Calculated properties

[LAK ΔSCF on r2SCAN geometries] amorphous InGaZnO4 of low density (5.53 g/cm³), Ga atom (neighbours O at 1.82, 1.84 and 1.87 Å; H at 1.62 Å; nearest metal Ga at 3.06 Å; 1.62 Å from the defect) at an O vacancy holding two H (charge +2; as one H on metal and a hydroxyl; the missing O was bonded to 3 In and 1 Ga; nearest metals Ga at 1.9 Å, In at 2.3 Å, In at 2.4 Å, In at 2.6 Å and In at 3.5 Å) (remark: not checked against measurements; a learned potential made the glass; includes a lasting rearrangement of the glass; without the cell's charged background, about 0.2 eV higher per unit of positive charge): core-level Ga 2p binding-energy shift (relative to its element's mean in the defect-free film) = 0.37 eV